{"formula": "PbFe2PaO8", "sg": "I-4m2, #119", "xc": "HSE06", "sizes of the largest moments within atomic spheres (Fe) [μB]": 3.60}